At the rev-vdW-DF2 level, SmPd2Al3 (space group P6/mmm) shows an enthalpy of formation of -0.9 eV/atom.
According to HSE06, corrected for spin-orbit coupling, B20 OsSi has an enthalpy of formation of -0.5 eV/atom. When it is measured, the formation enthalpy is -65.2 kJ/mol, or -0.338 eV/atom (298 K).
According to RPBE, Cs2AgSbCl6 double perovskite (space group Fm-3m) has an enthalpy of formation of -1.3 eV/atom.
According to AM05, Tl2TeI6 (space group No. 14) has an enthalpy of formation of -0.4 eV/atom.
According to PBE, La2O2(SO4) (space group No. 15) has an enthalpy of formation of -2.7 eV/atom.
According to PBE, AgAlTe2 (space group No. 122) has an enthalpy of formation of -0.4 eV/atom.
At the vdW-DF-cx level, LaB4 (space group P4/mbm) shows an enthalpy of formation of -0.6 eV/atom.
According to LDA, AlB2-type MnB2 has an enthalpy of formation of -0.3 eV/atom. Measurements on it find a formation enthalpy of -94.14 kJ/mol, or -0.3252 eV/atom (298 K).
According to optB88-vdW, cubic perovskite BaIrO3 has an enthalpy of formation of -1.8 eV/atom.
At the PBE+D3 level, K2Ce(PO4)2 (space group No. 141) shows an enthalpy of formation of -2.6 eV/atom.
At the r2SCAN0 level, Zn2MoO4(SeO3) (space group No. 4) shows an enthalpy of formation of -1.6 eV/atom.
At the r2SCANh level, orthorhombic SiS2 (space group Ibam) shows an enthalpy of formation of -0.8 eV/atom. As measured, it has a formation enthalpy of -250.6 kJ/mol, or -0.8658 eV/atom (298 K).